{"compound": "ZnI2", "space_group": "No. 164", "method": "BEEF-vdW", "average volume per atom [Å^3/atom]": 36.0}
{"compound": "B2PSb", "space_group": "R3m", "system": "+2% uniaxial strain along [11-20]", "method": "LDA", "softest optical mode frequency at q = 0 (negative if unstable) [cm^-1]": 86.31}
{"compound": "Zr3In", "space_group": "No. 47", "method": "PET-OMat-S (machine-learned potential)", "G_VRH [GPa]": 40.30, "modulus of elasticity (Hill average) [GPa]": 104.9, "Poisson's ratio (Hill)": 0.301, "speed of sound (longitudinal, polycrystalline) [km/s]": 4.469, "polycrystalline shear wave velocity [km/s]": 2.383, "Debye temperature derived from elastic moduli [K]": 279.8}
{"compound": "LaCr2SiGeC", "space_group": "No. 99", "method": "PBEsol", "remark": "doubtful: the cell and its end members may not have kept one structure", "mixing enthalpy with respect to P4/mmm LaCr2Si2C and P4/mmm LaCr2Ge2C [meV atom⁻¹]": -1.502}
{"compound": "Be3Zn5S7Se", "space_group": "P3m1", "method": "DD-r²SCANH", "theoretical Eg^dir [eV]": 3.826}
{"compound": "Sn2PtS3Te3", "space_group": "No. 156", "method": "r²SCAN+rVV10", "formation enthalpy [eV per atom]": -0.32}
{"compound": "Na2HgSnSe4", "space_group": "No. 82", "method": "SevenNet-0 (machine-learned potential)", "average volume per atom [Å^3/atom]": 32.0}
{"compound": "Sc4InN5", "space_group": "Immm", "method": "PBEsol", "Debye temperature derived from elastic moduli [K]": 757.7}
{"compound": "ZnHfPtPd", "space_group": "No. 216", "method": "PBEsol", "mean density of states in a window of roughly ±0.2 eV centred on EF [states/eV per atom]": 0.502, "average vF [10⁵ m/s]": 5.771, "unscreened plasma energy averaged over polarisation directions [eV]": 5.463, "direction-averaged resistivity scaling figure of merit (ρ0λ) [10⁻¹⁶ Ω m²]": 10.08}
{"compound": "B5N4Sb", "space_group": "No. 44", "method": "N12", "average volume per atom [Å^3/atom]": 7.7}
{"compound": "CsZn4BiAs2", "space_group": "P4/mmm", "system": "+2% uniaxial strain along [001], other dimensions held", "method": "r²SCAN", "mean density of states in a window of roughly ±0.2 eV centred on EF [states/eV per atom]": 0.074, "energy relative to the unstrained structure [meV atom⁻¹]": 1.521, "axial stress under uniaxial loading (tensile positive) [GPa]": 0.927}
{"compound": "L11 CuNi", "space_group": "No. 166", "method": "HISS", "remark": "doubtful", "magnetization M [μ_B/atom]": 0.52}
{"compound": "MgZn2Se3", "space_group": "No. 119", "method": "WC", "formation enthalpy [eV per atom]": -0.84}
{"compound": "Hf3TiIn", "space_group": "No. 44", "method": "PBEsol", "mean density of states in a window of roughly ±0.2 eV centred on EF [states/eV per atom]": 1.089, "G_VRH [GPa]": 44.90, "modulus of elasticity (Hill average) [GPa]": 118.9, "Poisson's ratio (Hill)": 0.324, "speed of sound (longitudinal, polycrystalline) [km/s]": 3.903, "polycrystalline shear wave velocity [km/s]": 1.993}
{"compound": "Cr2Ru3Ir3", "space_group": "No. 69", "method": "PBEsol", "incompressibility [GPa]": 333}
{"compound": "Ti3Ir2NiSi3", "space_group": "P-62m", "method": "WC", "mean density of states in a window of roughly ±0.2 eV centred on EF [states/eV per atom]": 0.890}